Relaxed structures from a DFT study of randomly placed Zr atoms on Al sites in RuAl (Pm-3m); 6.1 per 100 lattice sites, or 12% of the Al sites

They can include metastable forms, forms that only their symmetry keeps from distorting, and reference structures, such as a clean host or a free molecule. Many lattices were held, and may come from another functional. Learned potentials proposed many of the starting structures, and made any amorphous part.

A periodic cell (93 Al, 106 Ru and 13 Zr atoms), relaxed in PBEsol with the lattice free:
212
Lattice="-0.0014 -12.0586 6.023 3.011 -6.0325 -12.0528 15.0559 3.0171 3.0129" pbc="T T T"
Zr 4.508 -7.54 -10.543
Al 10.536 -4.547 -10.486
Ru 2.944 -9.088 -9.008
Ru 6.048 -6.003 -8.977
Ru 9.044 -6.043 -9.017
Ru 12.069 -6.048 -9.038
Ru 6.006 -9.039 -8.936
Ru 2.982 -6.047 -8.94
Zr 4.488 -13.542 -7.525
Al 4.45 -10.526 -7.509
Al 7.546 -10.515 -7.511
Al 10.6 -10.511 -7.521
Al 4.463 -7.57 -7.505
Al 7.542 -7.544 -7.517
Al 10.603 -7.541 -7.534
Al 13.56 -7.542 -7.536
Al 10.606 -4.559 -7.539
Al 4.463 -4.541 -7.512
Al 7.55 -4.536 -7.521
Al 13.537 -4.544 -7.532
Al 16.541 -4.538 -7.543
Ru 5.955 -6.089 -6.078
Ru 9.096 -6.087 -6.079
Ru 5.943 -3.025 -6.089
Ru 9.11 -3.022 -6.09
Ru 5.995 -15.173 -6.007
Ru 2.997 -15.066 -6.013
Ru 2.948 -12.009 -5.97
Ru 6.009 -11.95 -6.017
Ru 9.047 -11.957 -6.01
Ru 12.098 -12.006 -5.981
Ru 2.977 -9.044 -6.016
Ru 6.011 -9.039 -6.019
Ru 9.048 -9.035 -6.021
Ru 12.07 -9.028 -6.024
Ru 15.054 -9.03 -6.035
Ru 2.989 -6.037 -6.014
Ru 12.067 -6.041 -6.023
Ru 15.06 -6.032 -6.039
Ru 15.013 -3.077 -5.983
Ru 2.999 -3.019 -6.016
Ru 12.059 -3.03 -6.018
Al 4.489 -16.608 -4.487
Al 7.547 -16.615 -4.474
Zr 7.508 -13.583 -4.514
Al 10.537 -13.556 -4.493
Al 13.583 -13.563 -4.527
Al 4.507 -13.544 -4.505
Al 4.486 -10.515 -4.503
Al 7.516 -10.514 -4.495
Al 10.574 -10.51 -4.519
Al 13.574 -10.502 -4.538
Al 16.524 -10.509 -4.512
Al 4.485 -7.561 -4.522
Al 7.511 -7.546 -4.546
Al 10.571 -7.534 -4.537
Al 13.581 -7.511 -4.536
Al 16.518 -7.539 -4.503
Zr 7.516 -4.612 -4.541
Al 10.566 -4.559 -4.534
Al 13.56 -4.575 -4.517
Al 1.495 -4.529 -4.517
Al 4.487 -4.545 -4.522
Al 16.534 -4.545 -4.492
Al 10.568 -1.528 -4.527
Al 13.59 -1.546 -4.513
Al 16.533 -1.491 -4.486
Ru 12.108 -12.086 -3.062
Ru 9.014 -8.991 -3.071
Ru 12.111 -8.983 -3.056
Ru 12.104 -3.076 -3.058
Ru 5.973 -15.13 -2.969
Ru 9.079 -15.112 -2.955
Ru 12.059 -15.077 -3.013
Ru 15.006 -15.119 -3.047
Ru 3.035 -15.038 -2.975
Ru 2.99 -12.053 -3.028
Ru 9.045 -12.051 -3.02
Ru 5.976 -12.01 -2.982
Ru 15.005 -12.003 -3.045
Ru 2.981 -9.039 -3.025
Ru 6.015 -9.035 -3.021
Ru 15.049 -9.03 -2.998
Ru 5.968 -6.093 -2.98
Ru 9.097 -6.091 -2.971
Ru 2.996 -6.042 -3.026
Ru 12.051 -6.039 -3.01
Ru 15.055 -6.031 -3.007
Ru 9.06 -3.074 -3.009
Ru 3.005 -3.023 -3.028
Ru 5.956 -3.028 -2.956
Ru 15.058 -3.03 -3.008
Al 4.475 -10.529 -1.55
Al 1.461 -7.534 -1.554
Al 1.463 -4.53 -1.561
Al 4.502 -13.555 -1.533
Al 7.516 -13.568 -1.517
Al 10.596 -13.555 -1.524
Al 13.55 -13.589 -1.509
Zr 16.524 -13.573 -1.485
Al 1.472 -10.573 -1.544
Al 7.552 -10.537 -1.538
Zr 10.581 -10.518 -1.519
Al 13.556 -10.533 -1.508
Al 16.535 -10.548 -1.487
Al 4.494 -7.555 -1.534
Al 7.55 -7.553 -1.528
Al 10.574 -7.541 -1.48
Al 13.569 -7.51 -1.508
Al 16.528 -7.509 -1.491
Al 4.494 -4.552 -1.53
Al 10.571 -4.554 -1.483
Al 7.554 -4.54 -1.525
Al 13.564 -4.543 -1.516
Al 16.547 -4.52 -1.508
Zr 10.573 -1.563 -1.49
Al 1.487 -1.524 -1.545
Al 4.521 -1.493 -1.481
Al 7.541 -1.483 -1.512
Al 13.579 -1.526 -1.515
Ru 3.035 -12.109 -0.058
Ru 5.967 -12.01 -0.068
Ru 2.976 -9.054 -0.104
Ru 6.059 -9.085 -0.071
Ru 2.928 -6.034 -0.073
Ru 6.08 -6.027 -0.081
Ru 2.992 -3.014 -0.112
Ru 6.083 -2.97 -0.056
Ru 9.055 -12.056 -0.016
Ru 12.104 -12.11 0.031
Ru 15.004 -12.017 0.04
Ru 9.007 -8.994 0.037
Ru 12.109 -8.989 0.032
Ru 15.052 -9.038 -0.013
Ru 9.039 -6.028 -0.005
Ru 12.064 -6.023 -0.008
Ru 15.051 -6.019 -0.012
Ru 8.996 -3.056 0.046
Ru 12.108 -3.064 0.037
Ru 15.046 -3.022 -0.018
Ru 3.036 0.039 -0.025
Ru 6.035 -0.006 0.02
Ru 15.039 -0.003 -0.014
Ru 8.99 -0.005 0.07
Ru 12.122 -0.013 0.065
Al 1.492 -13.579 1.496
Al 4.499 -13.576 1.5
Zr 7.494 -13.532 1.495
Zr 1.477 -10.585 1.491
Al 4.501 -10.585 1.466
Al 7.51 -10.552 1.46
Al 16.552 -10.555 1.499
Al 10.59 -10.542 1.478
Al 13.554 -10.538 1.488
Zr 4.519 -7.584 1.477
Al 1.475 -7.542 1.501
Al 7.514 -7.496 1.491
Al 10.568 -7.493 1.488
Al 13.58 -7.49 1.484
Al 1.474 -4.506 1.483
Al 7.536 -4.517 1.513
Al 10.568 -4.519 1.49
Al 13.557 -4.521 1.506
Zr 4.523 -4.438 1.476
Al 4.526 -1.479 1.518
Al 7.528 -1.507 1.543
Al 10.546 -1.525 1.52
Al 13.564 -1.543 1.517
Al 10.545 1.475 1.53
Al 13.542 1.486 1.537
Ru 9.041 -9.026 2.903
Ru 3.042 -12.113 3.042
Ru 12.123 -12.065 2.953
Ru 15.051 -12.057 3.016
Ru 5.974 -12.016 3.047
Ru 9.04 -12.007 2.987
Ru 6.043 -9.129 3.01
Ru 15.009 -9.086 2.958
Ru 12.101 -8.979 2.958
Ru 2.979 -5.969 3.024
Ru 6.046 -5.965 3.037
Ru 9.088 -5.974 2.972
Ru 12.05 -6.018 3.007
Ru 15.014 -5.986 2.971
Ru 9.054 -3.013 3.005
Ru 12.041 -3.015 3.001
Ru 15.053 -3.019 3.015
Ru 12.035 -0.01 3.013
Ru 15.011 -0.042 2.971
Ru 3.039 -9.101 3.059
Ru 6.077 -2.964 3.071
Al 1.467 -10.577 4.499
Al 4.528 -10.566 4.542
Al 7.554 -10.572 4.537
Al 13.558 -10.554 4.51
Zr 10.576 -10.477 4.533
Al 4.53 -7.525 4.541
Zr 7.562 -7.525 4.535
Al 10.558 -7.503 4.515
Al 13.533 -7.525 4.495
Al 10.559 -4.497 4.512
Al 13.516 -4.5 4.501
Al 13.51 -1.505 4.488
Ru 6.04 -9.132 6.044
Ru 12.04 -6.011 6.019
Ru 14.95 -6.017 6.025
Ru 14.994 -2.963 5.977
Ru 14.988 -9.088 6.056
Ru 9.038 -9.038 6.139
Ru 12.1 -8.994 6.069
Al 13.516 -7.5 7.55
Ru 15.04 -9.041 8.959

A periodic cell (93 Al, 106 Ru and 13 Zr atoms), relaxed in PBEsol with the lattice free:
212
Lattice="-3.0176 6.0221 -12.0487 3.0173 -12.0484 -6.0265 -15.0789 -3.0094 -0.0015" pbc="T T T"
Al -7.541 -4.559 -16.586
Al -1.471 -4.559 -16.576
Al -4.468 -4.529 -16.581
Al -13.624 -7.532 -16.536
Al -10.605 -7.531 -16.547
Al -7.544 -7.521 -16.507
Al -4.454 -7.528 -16.53
Ru -12.045 -9.083 -15.094
Ru -0.04 -6.076 -15.083
Ru -15.145 -5.973 -15.096
Ru -12.051 -5.965 -15.101
Ru -9.1 -5.978 -15.092
Ru -5.965 -5.981 -15.089
Ru -12.134 -3.052 -15.112
Ru -9.008 -3.056 -15.118
Ru -6.071 -3.078 -15.074
Ru -2.928 -3.076 -15.057
Ru -15.094 -2.996 -15.066
Ru -9.145 -9.038 -15.047
Ru -2.997 -6.023 -15.045
Al -13.588 -10.565 -13.572
Al -10.573 -10.584 -13.557
Zr -13.589 -7.515 -13.558
Al -10.584 -7.502 -13.551
Al -13.626 -4.502 -13.572
Al -10.569 -4.489 -13.573
Al -7.534 -4.527 -13.563
Al -13.612 -1.525 -13.572
Zr -10.567 -1.543 -13.57
Al -7.525 -1.536 -13.563
Zr -7.53 -7.517 -13.54
Al -4.487 -7.509 -13.524
Al -1.513 -7.547 -13.543
Al -4.491 -4.519 -13.539
Al -1.488 -4.548 -13.532
Al -16.575 -1.49 -13.535
Zr -4.499 -1.525 -13.478
Al -1.501 -1.48 -13.532
Zr -7.536 1.52 -13.545
Al -4.484 1.504 -13.513
Ru -12.069 -9.122 -12.057
Ru 0.006 -9.038 -12.053
Ru -9.058 -9.128 -12.049
Ru -5.993 -9.078 -12.007
Ru -3.006 -9.043 -12.049
Ru -0.03 -6.069 -12.013
Ru -15.13 -5.974 -11.996
Ru -5.988 -5.964 -12.002
Ru -2.999 -6.011 -12.037
Ru -12.082 -5.908 -12.038
Ru -9.063 -5.915 -12.037
Ru -12.125 -3.053 -12.004
Ru -9.007 -3.058 -11.997
Ru -6.071 -3.071 -11.987
Ru -2.946 -3.066 -11.981
Ru -15.086 -3.006 -12.033
Ru -12.128 -0.068 -11.995
Ru -8.992 -0.065 -11.985
Ru -15.125 -0.044 -12.003
Ru -2.959 0.045 -11.98
Ru -18.08 2.997 -12.044
Ru -15.146 3.048 -12.008
Ru -5.974 3.04 -12.009
Ru -3.003 3.001 -12.032
Ru -12.082 3.088 -12.041
Ru -9.041 3.104 -12.035
Ru -6.026 0.004 -11.933
Al -7.546 -10.577 -10.552
Al -4.512 -10.553 -10.562
Al -13.556 -10.548 -10.561
Al -7.559 -7.491 -10.563
Al -4.502 -7.488 -10.575
Al -1.503 -7.521 -10.558
Al -13.605 1.488 -10.551
Al -10.582 -10.576 -10.532
Al -13.587 -7.522 -10.537
Zr -10.588 -7.506 -10.542
Al -13.622 -4.498 -10.498
Al -10.566 -4.476 -10.479
Al -7.531 -4.523 -10.47
Al -4.496 -4.51 -10.497
Al -1.484 -4.543 -10.497
Al -10.561 -1.554 -10.496
Al -13.611 -1.543 -10.5
Al -7.519 -1.549 -10.487
Al -4.495 -1.531 -10.5
Al -1.511 -1.485 -10.494
Al -16.605 1.49 -10.537
Zr -10.559 1.498 -10.516
Al -7.508 1.525 -10.507
Al -4.496 1.519 -10.5
Al -1.503 1.507 -10.486
Al -4.499 4.491 -10.517
Ru -9.114 -12.108 -9.1
Ru -6.052 -12.131 -9.126
Ru -9.068 -9.025 -9.051
Ru -6.052 -8.96 -9.125
Ru -3.003 -8.974 -9.111
Ru 0.063 -8.991 -9.092
Ru -12.063 -12.051 -9.044
Ru -12.107 -9.07 -9.005
Ru -12.117 -5.966 -8.992
Ru -9.027 -5.987 -8.987
Ru -6.034 -6.032 -9.038
Ru -3.006 -6.028 -9.04
Ru 0.023 -6.034 -9.044
Ru -15.093 -3.008 -9.016
Ru -12.084 -3.01 -9.013
Ru -9.047 -3.011 -9.01
Ru -6.018 -3.007 -9.019
Ru -2.999 -3.009 -9.024
Ru 0.002 -3.013 -9.035
Ru -12.111 -0.053 -8.992
Ru -15.08 0.003 -9.036
Ru -9.001 -0.046 -8.988
Ru -6.016 -0.005 -9.026
Ru -3.018 0.001 -9.016
Ru -8.954 3.023 -9.025
Ru -6.014 3.009 -9.014
Ru -3.011 3.01 -9.024
Al -4.531 -7.503 -7.555
Al -1.491 -7.514 -7.563
Al -4.532 -4.52 -7.577
Al -1.477 -4.529 -7.576
Al -1.489 1.532 -7.551
Al -10.59 -13.557 -7.537
Al -10.587 -10.556 -7.527
Zr -7.624 -10.554 -7.529
Al 1.58 -10.557 -7.538
Al -13.551 -10.545 -7.541
Zr -4.543 -10.547 -7.548
Zr -1.417 -10.542 -7.546
Al -13.559 -7.504 -7.548
Al -10.588 -7.508 -7.53
Al -7.547 -7.515 -7.523
Al -13.601 -4.495 -7.518
Al -10.568 -4.501 -7.519
Al -7.542 -4.522 -7.533
Al -13.602 -1.517 -7.516
Al -10.564 -1.52 -7.516
Al -7.532 -1.522 -7.524
Al -4.511 -1.504 -7.545
Al -1.489 -1.51 -7.549
Al -10.545 1.481 -7.532
Al -7.526 1.512 -7.532
Al -4.511 1.524 -7.54
Ru -3.048 -5.971 -6.088
Ru 0.055 -5.977 -6.095
Ru -6.054 -3.054 -6.086
Ru -2.957 -3.059 -6.094
Ru 0.009 -3.012 -6.051
Ru -6.049 0.043 -6.082
Ru -2.954 0.049 -6.082
Ru -9.123 -12.098 -5.979
Ru -6.055 -12.119 -5.965
Ru -2.988 -12.121 -5.967
Ru 0.078 -12.098 -5.99
Ru -12.066 -12.047 -6.027
Ru -12.068 -9.026 -6.048
Ru -9.122 -8.981 -5.99
Ru -6.044 -8.963 -5.968
Ru -3.049 -9.014 -6.018
Ru 0.126 -9.035 -6.029
Ru -12.074 -6.005 -6.041
Ru -9.068 -6.021 -6.038
Ru -6.035 -6.02 -6.042
Ru -15.096 -3.011 -6.04
Ru -12.087 -3.013 -6.041
Ru -9.06 -3.017 -6.044
Ru -15.09 0.003 -6.04
Ru -12.077 -0.005 -6.036
Ru -9.049 0.006 -6.04
Al -7.567 -10.522 -4.551
Al -13.564 -7.513 -4.57
Zr -1.467 -7.515 -4.573
Al -13.591 -4.522 -4.551
Al -10.587 -4.493 -4.554
Al -7.561 -4.514 -4.571
Al -4.526 -4.495 -4.561
Al -1.462 -4.51 -4.564
Al -13.627 -1.508 -4.575
Al -10.586 -1.525 -4.584
Al -7.54 -1.518 -4.608
Zr -4.486 -1.517 -4.567
Al -1.453 -1.522 -4.568
Al -10.606 -10.539 -4.542
Al -10.614 -7.513 -4.535
Al -7.573 -7.524 -4.539
Al -4.513 -7.498 -4.524
Al 1.535 -7.478 -4.535
Al -4.497 1.514 -4.544
Al -1.474 1.529 -4.544
Ru -12.126 -6.052 -3.062
Ru -9.071 -6.021 -3.109
Ru -6.037 -6.018 -3.1
Ru -3.008 -5.987 -3.058
Ru -12.135 -2.968 -3.078
Ru -9.023 -2.97 -3.068
Ru -6.055 -0.034 -3.058
Ru 0.073 -5.951 -3.007
Ru -15.067 -3.022 -3.03
Ru -6.115 -3.015 -3.029
Ru -2.896 -3.019 -3.024
Ru 0.011 -3.019 -3.017
Ru -2.883 -0.009 -3.042
Al -13.587 -4.522 -1.505
Zr -10.594 -4.506 -1.528
Al -7.566 -4.529 -1.498
Al -10.606 -1.507 -1.526
Al -7.555 -1.503 -1.513
Al -4.467 -1.501 -1.524
Al -1.449 -1.514 -1.491

A periodic cell (93 Al, 106 Ru and 13 Zr atoms), relaxed in PBEsol with the lattice free:
212
Lattice="-0.0014 -6.029 12.0312 -9.0465 9.0509 6.0204 -12.0572 -9.0473 -3.0083" pbc="T T T"
Al -13.523 -7.484 -1.496
Al -10.511 -7.529 -1.529
Ru -11.955 -9.037 -0.056
Ru -15.119 -5.97 -0.011
Ru -11.937 -5.995 -0.001
Ru -9.088 -5.998 0.041
Ru -0.023 -0.031 0.045
Ru -9.115 -3.055 0.055
Ru -6.063 -3.051 0.094
Zr -13.491 -7.457 1.529
Al -7.603 -4.556 1.535
Al -4.509 -4.577 1.529
Al -16.604 -4.483 1.525
Al -13.55 -4.47 1.524
Al -13.547 -1.509 1.505
Al -7.61 -1.507 1.51
Al -4.537 -1.516 1.506
Al -1.459 -1.538 1.516
Al -4.555 1.566 1.501
Al -10.511 -7.543 1.551
Al -10.561 -4.5 1.575
Al -10.555 -1.485 1.552
Ru -3.009 -3.098 2.946
Ru -6.122 0.006 2.948
Ru -3.017 0.015 2.929
Ru -9.042 -9.066 3.015
Ru -6.055 -6.051 2.999
Ru -9.061 -6.038 3.027
Ru -6.107 -3.074 2.959
Ru -18.074 -3.017 3.017
Ru -15.066 -3.009 3.02
Ru -12.062 -3.001 3.033
Ru -9.061 -3.006 3.027
Ru -18.071 -0.088 3.021
Ru -15.031 -0.051 2.976
Ru -12.072 -0.002 3.021
Ru -9.059 0.014 3.017
Ru -6.1 3.093 2.964
Ru -11.97 -9.034 3.092
Ru -12 -5.962 3.093
Ru -15.072 -5.938 3.095
Ru -9.005 2.969 3.064
Al -10.513 -10.558 4.531
Al -13.548 -10.528 4.531
Al -7.561 -7.563 4.489
Al -10.529 -4.486 4.547
Al -7.582 -4.542 4.493
Al -4.573 -4.547 4.474
Al -19.574 -1.551 4.499
Zr -4.599 -1.569 4.511
Zr -1.417 -1.556 4.504
Al -16.555 -1.538 4.542
Al -13.558 -1.521 4.524
Al -10.559 -1.497 4.518
Al -7.598 -1.495 4.498
Al -13.579 1.449 4.548
Zr -16.575 1.487 4.532
Al -10.539 1.471 4.541
Al -7.559 1.495 4.546
Zr -4.61 1.577 4.536
Zr -13.567 4.441 4.537
Al -10.53 4.492 4.532
Al -7.525 4.531 4.548
Al -13.548 -7.499 4.56
Al -10.518 -7.519 4.553
Al -16.587 -4.479 4.552
Al -13.549 -4.478 4.557
Ru -12.086 -12.021 5.969
Ru -15.078 -9.025 6.022
Ru -12.062 -9.022 6.009
Ru -9.039 -9.045 6.003
Ru -6.089 -6.075 5.967
Ru -15.076 -6.009 6.019
Ru -12.056 -6.003 6.022
Ru -9.047 -6.015 6.016
Ru -18.073 -3.008 6.026
Ru -15.063 -3.011 6.037
Ru -12.059 -2.996 6.029
Ru -9.062 -2.998 6.022
Ru -6.167 -3.022 6.027
Ru -2.967 -3.041 6.034
Ru -12.058 -0.015 6.031
Ru -9.055 -0.01 6.032
Ru -9.036 2.999 6.021
Ru -9.038 6.016 6.019
Ru -18.125 -0.05 6.065
Ru -15.032 -0.058 6.084
Ru -6.12 -0.005 6.105
Ru -3.022 0.016 6.118
Ru -12.006 2.937 6.071
Ru -15.087 2.979 6.134
Ru -6.086 3.07 6.092
Ru -11.985 6.01 6.091
Al -10.572 -10.543 7.449
Al -13.555 -10.505 7.519
Al -16.605 -7.503 7.49
Al -13.565 -7.505 7.493
Al -10.549 -7.506 7.469
Al -7.58 -7.544 7.484
Al -4.532 -7.531 7.481
Al -16.58 -4.52 7.519
Al -13.568 -4.524 7.52
Al -10.58 -4.49 7.5
Al -7.597 -4.515 7.517
Zr -4.546 -4.511 7.513
Al -1.473 -4.514 7.511
Al -16.583 -1.532 7.542
Al -13.544 -1.532 7.55
Al -10.555 -1.507 7.533
Al -10.522 1.478 7.549
Al -10.503 4.467 7.528
Al -7.534 4.53 7.526
Al -19.565 -1.543 7.551
Al -7.595 -1.508 7.566
Al -4.548 -1.509 7.565
Al -16.621 1.478 7.558
Al -13.542 1.48 7.559
Al -7.572 1.519 7.564
Al -4.546 1.541 7.567
Ru -6.052 -9.073 8.931
Ru -12.041 -12.027 9.02
Ru -9.029 -11.966 9.011
Ru -9.104 -9.086 8.955
Ru -15.116 -8.972 8.963
Ru -12.016 -8.969 8.968
Ru -18.073 -6.026 9.019
Ru -15.078 -6.033 9.009
Ru -12.067 -6.027 9.008
Ru -9.118 -5.979 8.97
Ru -6.099 -6.014 8.995
Ru -18.068 -3.022 9.032
Ru -15.073 -3.028 9.011
Ru -12.069 -3.026 9.022
Ru -9.067 -3.021 9.033
Ru -15.076 -0.009 9.007
Ru -12.056 -0.016 9.029
Ru -9.047 -0.007 9.036
Ru -6.034 0.01 9.027
Ru -12.051 3 9.029
Ru -9.026 3.013 9.036
Ru -6.025 3.039 9.02
Ru -8.973 5.973 8.984
Ru -2.95 -5.954 9.068
Ru -21.024 -3.069 9.084
Ru -6.087 -2.975 9.06
Ru -2.977 -2.957 9.065
Al -7.54 -10.55 10.549
Zr -13.57 -10.485 10.52
Al -10.551 -10.502 10.512
Al -16.577 -7.543 10.5
Al -13.568 -7.509 10.523
Al -10.572 -7.511 10.524
Zr -7.634 -7.548 10.532
Al -13.593 -4.552 10.497
Al -19.535 -4.541 10.537
Al -16.557 -4.529 10.502
Al -10.584 -4.531 10.508
Al -7.55 -4.528 10.517
Al -4.56 -4.482 10.539
Al -1.471 -4.487 10.549
Al -16.557 -1.492 10.505
Al -13.603 -1.529 10.487
Al -10.56 -1.528 10.499
Al -7.529 -1.495 10.511
Al -4.543 -1.483 10.528
Al -13.606 1.506 10.475
Al -10.532 1.503 10.481
Al -7.498 1.534 10.495
Al -10.516 4.512 10.499
Al -7.484 4.534 10.511
Zr -4.474 -7.477 10.559
Ru -12.123 -0.005 11.94
Ru -8.98 0.009 11.945
Ru -12.068 3.027 11.921
Ru -18.029 -6.079 11.99
Ru -15.079 -6.041 12.023
Ru -12.067 -6.033 12.028
Ru -12.117 -3.075 11.965
Ru -9.014 -3.059 11.963
Ru -18.026 -2.983 11.977
Ru -15.073 -3.03 12.013
Ru -6.052 -2.992 12.026
Ru -3.05 -3.028 11.993
Ru -15.07 0.005 12.014
Ru -6.033 0.021 12.018
Ru -8.975 3.064 11.974
Ru -15.115 -8.984 12.077
Ru -12.012 -8.981 12.078
Ru -9.113 -5.979 12.07
Ru -6.058 -5.963 12.098
Ru -2.955 -5.96 12.095
Al -13.574 -4.565 13.498
Zr -19.565 -4.516 13.528
Al -16.576 -4.55 13.507
Al -10.565 -4.544 13.535
Al -7.575 -4.484 13.532
Zr -10.539 -1.585 13.509
Al -16.582 -1.5 13.474
Al -13.564 -1.532 13.482
Al -7.546 -1.478 13.502
Al -4.546 -1.46 13.499
Al -7.512 1.508 13.515
Zr -10.536 1.553 13.487
Al -16.584 -7.546 13.551
Ru -15.076 -3.035 14.941
Ru -12.069 -3.14 15.041
Ru -12.054 -0.011 15.03
Ru -6.031 0.008 15.039
Ru -9.022 3.016 15.039
Ru -8.98 -0.001 15.087
Al -10.515 1.499 16.576
Al -7.522 1.493 16.564
